With DFT-r2SCAN, we obtain for Sm3Ni3Sb4 [I-43d] (remark: 4f moments left out) a net spin moment of 0.00 μB/atom.

Calculations on the Ho3IrGe3 (20-1) surface [C2/m] with DFT-r2SCAN yield a r²SCAN ΔE_ads(H) of -0.582 eV, a ΔE_ads(CO) at the r²SCAN level of -1.67 eV and a difference in adsorption energy (H minus CO) at the r2SCAN level of 1.09 eV.

Calculations on the BiFe7(PO4)8 (001) surface [P1] with r²SCAN+U yield a surface formation energy of 0.60 J/m^2.

With r²SCAN+rVV10, we obtain for Ba2GeSe4 [Pnma] a formation energy of -1.57 eV atom⁻¹.